Simulation summary

Ti-Nb-Sn compound Ti2NbSn in Cmcm / DFT-r2SCAN / ΔHf: -0.4 eV atom⁻¹
zinc cobalt fluoride (ZnCoF6) in R-3 / DFT-r2SCAN / ΔHf: -2.1 eV atom⁻¹